Calculated properties

- metal-ferroelectric-metal stack of (001)-oriented P4mm BaTiO3 and Pd(001) electrodes at zero bias, 16 cation planes thick, ending in TiO2 below and BaO above, fcc Pd strained to fit the film, abrupt single-domain model, polarized toward the top interface, reached by spontaneous reversal from the opposite polarity, planes counted from the interface that the polarization points away from: r²SCAN+rVV10 (remark: not checked against measurements) out-of-plane polar offset Δz(cation–anion) at cation plane 13 0.14 Å, out-of-plane polar offset Δz(cation–anion) at cation plane 14 0.14 Å, out-of-plane polar offset Δz(cation–anion) at cation plane 15 0.14 Å, out-of-plane polar offset Δz(cation–anion) at cation plane 16 0.14 Å